Computed values

r2SCAN and r2SCAN+rVV10 predicts that Cd2Sn2SbP3 [C2, no. 5] has a maximum polar-mode LO frequency ωLO of 344 cm⁻¹.